Compound; Space group; System; Method; Remark; Formation energy [eV]
GeSi4; C2/m, No. 12; neutral vacancy on the Si sublattice (site 2 of 4), 30-atom cell, Si-rich; DFT-r2SCAN; doubtful: it includes the strain energy of another functional's geometry; 3.80